We ran r2SCAN+rVV10 on Mo(C6H6)2 adsorbed on amorphous SiO2 with 4.1 F per nm² (coverage 0.69 per nm², intact) (remark: not checked against measurements; one small patch, and a learned potential made the glass; the surface is metastable, as it has a lower form) and found that its adsorption energy (negative if bound) is -0.64 eV. We ran HSE06-D3//r2SCAN+rVV10 on Zr(NEtMe)4 adsorbed on hydroxylated α-Al2O3(0001), with 15.3 bridging OH per nm² (coverage 0.73 per nm², intact) (remark: not checked against measurements) and found that its adsorption energy (negative if bound) is -1.45 eV. We ran r2SCAN+rVV10//rev-vdW-DF2 on Ru(tmm)(CO)3 adsorbed on Ru(0001) precovered with 10.1 H per nm² (1.59 nm² cell, tmm: trimethylenemethane) (remark: the same calculation in rev-vdW-DF2 missed its lab check on clean surfaces; an adsorbed state may be short-lived; the search may have missed a lower arrangement of the layer) and found that its adsorption energy (negative if bound) is -3.25 eV and its change in adsorption energy from the clean surface (positive if weaker) is 0.75 eV. When MoO2Cl2 adsorbed on Si(100)-(2×1), with one OH and one H on each dimer, and every OH on the same side of the row (coverage 0.85 per nm², intact) is calculated with r2SCAN+rVV10 (remark: not checked against measurements; at best metastable, as a reacted form is lower in r2SCAN+rVV10), the adsorption energy (negative if bound) is -0.95 eV. We ran ωB97M-V//r2SCAN+rVV10 on NH3 adsorbed on hydroxylated tetragonal SrTiO3(001), SrO-terminated, with 3.3 OH bridging two Sr and 3.3 lattice OH per nm² (coverage 0.83 per nm², intact) (remark: not checked against measurements; the real surface's reconstruction is left out; the surface is metastable, as it has a lower form) and found that its adsorption energy (negative if bound) is -0.67 eV. We ran ωB97M-V//r2SCAN+rVV10 on atomic N adsorbed on fluorinated monoclinic HfO2(001), with 7.6 bridging F per nm² (coverage 0.95 per nm²) (remark: not checked against measurements; one of several forms of this termination; the surface is metastable, as it has a lower form; a bond of the surface opens) and found that its adsorption energy (negative if bound) is -1.39 eV and its adsorption energy (against half a free N2 molecule) is 3.62 eV. When adsorbed AlCl3 on the clean (001) surface of C54-TiSi2 (coverage 0.64 per nm², intact) is calculated with RPA@PBEsol//r2SCAN+rVV10 (remark: not checked against measurements; the thin slab distorts; counts from the monomer, though the vapour can be largely dimers; the surface is metastable, as it has a lower form; at best metastable, as a reacted form is lower in r2SCAN+rVV10; a bond of the surface opens), the adsorption energy (negative if bound) is -2.45 eV. When tricarbonyl(1,3-cyclohexadiene)ruthenium adsorbed on β-Si3N4(0001) with 6.0 NH2 and 6.0 NH per nm² (coverage 0.67 per nm², intact) is calculated with RPBE-D3//r2SCAN+rVV10 (remark: not checked against measurements), the adsorption energy (negative if bound) is -0.63 eV. When HBr adsorbed on bare anatase TiO2(101) (coverage 0.86 per nm², intact) is calculated with HSE06-D3//r2SCAN+rVV10 (remark: not checked against measurements; at best metastable, as a reacted form is lower in r2SCAN+rVV10), the adsorption energy (negative if bound) is -0.48 eV. We ran optB88-vdW//rev-vdW-DF2 on cyclo-CH2CH2CH2CH2CH2 adsorbed on Mo(321) (remark: the same calculation in rev-vdW-DF2 missed its lab check) and found that its adsorption energy (negative if bound) is -0.67 eV and its formation energy (against CH4(g) and H2(g)) is 2.81 eV. When acetic acid adsorbed on Si0.5Ge0.5(100)-(2×1), with one Cl on each dimer atom (coverage 0.82 per nm², intact) is calculated with HSE06-D3//r2SCAN+rVV10 (remark: not checked against measurements; one random arrangement of the alloy), the adsorption energy (negative if bound) is -0.39 eV.